Computed values

crystal	system	theory	remark	base-10 logarithm of the per-site net rate in s⁻¹ at 150 °C, assuming no competing reactions	base-10 logarithm of the per-site net rate in s⁻¹ at 250 °C, assuming no competing reactions	base-10 logarithm of the per-site net rate in s⁻¹ at 350 °C, assuming no competing reactions	base-10 logarithm of the per-site net rate in s⁻¹ at 450 °C, assuming no competing reactions
(2×1)-O/W(110) with 1/2 ML of O at 3-fold sites	reaction Hf(NEtMe)4 → C12H31HfN4* + H* (by C-H scission, on the surface's metal atoms; Hf(NEtMe)4 = tetrakis(ethylmethylamido)hafnium), 1.13 nm² cell, gas at 10 Pa	transition-state theory on rev-vdW-DF2//r2SCAN+rVV10	this method missed its lab check on sticking probabilities; assumes that the H is carried off; crowded by its periodic images; with estimated vibrations	4.1	4.1	4.0	3.9